Computed values

LiBaP (P-6m2); r2SCAN+rVV10; mean atomic volume 25 Å3/atom